Simulation summary

| Formula | Space group | Case | Method | Result |
|---|---|---|---|---|
| TaCoRu | P6₃/mmc | - | r2SCAN+rVV10 | formation energy -0.2 eV per atom |
| Rb2InBiBr6 | Fm-3m | - | LDA | formation energy -1.5 eV per atom |
| Cu₃AsS₄ | P-43m | uniaxial [001] strain of +3% | MS-B86bl | density of states within about 0.2 eV of the Fermi level 0.321 states/eV per atom; energy relative to the unstrained cell 3.078 meV/atom; uniaxial stress, positive in tension 1.997 GPa |
| Pt3PdNi4 | P4mm | - | PBEsol+SOC | net magnetic moment 0.4 μB per atom |